Calculated properties

Within DFT (LDA), magnesium metasilicate perovskite(001) surface (t_film = 4.8 Å) is found to have an E_vac − E_CBM of 2.9 eV.